Formula; Space group; Case; Theory; Result
In7As4Sb3; R3m, no. 160; -; DFT (r2SCAN); formation enthalpy -0.30 eV atom⁻¹
Ni2CuGa3; P-3m1; -; DFT (PBEsol); formation enthalpy -0.29 eV atom⁻¹
ZrMoSe3Te; P3m1, no. 156; -; r2SCAN+rVV10; formation enthalpy -0.84 eV atom⁻¹
BaPtAu4; Cmmm, no. 65; under 4 GPa pressure; DFT (r2SCAN); volume per atom 20.8 Å3/atom